Computed values

an extra La atom in hydrogenated amorphous silicon carbonitride (SiCN:H) with 39% H, charge +1, Fermi level at mid-gap, mean over cells' lowest sites
functional: r2SCAN
remark: not checked against measurements; the glass is a bond-switching model
dissolution energy relative to bulk La: -1.07 eV

RhSi in Pnma, no. 62, substitutional germanium on the silicon site (Ge_{Si}), rich limits from the elemental reference phases or the onset of spontaneous vacancy formation, neglecting secondary compound phases
functional: r2SCAN
remark: not checked against measurements
defect formation energy of dissolved Ge, Rh-rich chemical potentials, bulk Ge reference: -1.05 eV
defect formation energy of dissolved Ge, Si-rich chemical potentials, bulk Ge reference: 0.65 eV

interstitial W in a bond-switching model of normal-density amorphous SiO2, charge state q = +1, electron chemical potential at midgap, average over the cells' most stable sites
functional: PBEsol on r²SCAN geometries
remark: not checked against measurements; the glass is a bond-switching model; this method may prefer other sites
dissolution energy relative to bulk W: 6.08 eV
formation energy with μ_W set to the energy of an isolated W atom: -3.07 eV

MoP in P-6m2, no. 187, iridium interstitial (Ir_{i})
functional: optB86b-vdW on r²SCAN geometries
remark: not checked against measurements
dissolution energy of Ir, referenced to bulk Ir: 5.51 eV

added Hf atom in a-W50Si20N30, relaxed from the largest voids, site-averaged
functional: RPBE on r²SCAN geometries
remark: not checked against measurements; a learned potential made the glass; the glass settled further at some sites
dissolution energy relative to bulk Hf: -1.41 eV

Mo3Al in Pm-3n, no. 223, one C atom captured by the Al monovacancy, 6 Mo around C, vacancy creation plus C insertion, diamond and elemental Al reservoirs
functional: r²SCAN+rVV10 on rescaled r²SCAN geometries
remark: not checked against measurements
solution energy without ZPE correction: 4.44 eV

OsAl in Pm-3m, Li on Al's site
functional: optB86b-vdW on r²SCAN geometries
remark: not checked against measurements
Li impurity formation energy, referenced to bulk Li and bulk Al: 2.15 eV

ZrSi2 in Cmcm, no. 63, beryllium interstitial (Be_{i})
functional: optB86b-vdW on r²SCAN geometries
remark: not checked against measurements
dissolution energy of Be, referenced to bulk Be: 0.93 eV

SiO2 (amorphous, ordinary density, from bond switching), one Cl2 molecule, lowest-energy site in one cell, centered 2.79 Å from the nearest atom of the pristine glass, shortest contact Cl–O 3.02 Å
functional: PBE0-D3(BJ) on r²SCAN+rVV10 geometries
remark: not checked against measurements; the glass is a bond-switching model
incorporation energy relative to the isolated gas species (negative if bound): -0.19 eV

added cobalt atom in amorphous SiOₓ at x = 1.5, charge state q = -1, electron chemical potential at midgap, average over the cells' most stable sites
functional: DD-PBE0 on r²SCAN geometries
remark: not checked against measurements; the glass is a bond-switching model; an electronic state is unsure
formation energy with μ_Co set to the energy of an isolated Co atom: 1.07 eV

VN in P-6m2, In on N's site, rich limits set by the pure elements or spontaneous vacancies, ignoring other compounds
functional: optB86b-vdW on r²SCAN geometries
remark: not checked against measurements; a structure wasn't relaxed in its final electronic state
defect formation energy of dissolved In, V-rich chemical potentials, bulk In reference: 10.52 eV
defect formation energy of dissolved In, N-rich chemical potentials, bulk In reference: 13.26 eV

Mo3Si in Pm-3n, Rh on Mo's site
functional: r2SCAN
remark: not checked against measurements
Rh impurity formation energy, referenced to bulk Rh and bulk Mo: 0.70 eV